Calculated properties

* Y3ZrIr8 (No. 8), neutral Ir vacancy (site 2 of 4), 36-atom cell: HSE12s (remark: doubtful: the average over energy may be far from the value at the Fermi level itself, and can even change the other way) density of electronic states g(E) within roughly 0.4 eV on either side of the Fermi level 0.567 states/eV per atom
* (001) Pt4Sn surface (No. 74), 7.3 Å film: HSE06 density of electronic states g(E) within roughly 0.2 eV on either side of the Fermi level 0.726 states/eV per atom
* Gd2SnS5 (No. 55), substitutional Ca on the Gd site, 1 in 8: MACE-MPA-0 (machine-learned potential) substitution energy E_sub 1.11 eV
* MgSn2O3 (No. 59), 2D sheet, 2 layers: r²SCAN+rVV10 E_vac − E_CBM 2.89 eV
* (10-10) Ti5Ni7 surface (No. 164), 12.4 Å film: PBEsol density of electronic states g(E) within roughly 0.2 eV on either side of the Fermi level 1.311 states/eV per atom
* Cs2TlMnCl6 (Fm-3m), neutral Tl-on-Cs antisite, 40-atom cell, from the pure elements: SevenNet-l3i5 (machine-learned potential) E_f 2.35 eV
* CsAcCl4 (No. 227): HSE06 heat of formation -2.44 eV/atom
* CsLiTeBr2Cl4 (No. 5): PBEsol ρ_calc 3.123 g/cc, average nearest-neighbor distance ⟨d_NN⟩ 2.656 Å, a-axis lattice constant 6.794 Å, b-axis length 11.46 Å, c 7.789 Å, β (conventional cell) 93.38 deg
* Cs2SbSnH (No. 2), substitutional Ti on the Sb site, 1 in 6: r2SCAN total magnetic moment per cell 1 Bohr magnetons, highest spin magnetic moment among all atomic sites 1.106 Bohr magnetons
* ScTa2Al4 (No. 139), substitutional Ti on the Ta site, 1 in 8: r²SCAN-L (remark: doubtful: it includes the strain energy of another functional's geometry) substitution energy E_sub -0.23 eV
* BaAu2GeTe4 (No. 23): PBE0 calculated E_gap (HOMO-LUMO) 1.038 eV
* Sr2CuSi (R3m), (11-20) surface, 4.2 Å film: r2SCAN surface energy σ 0.70 J m⁻²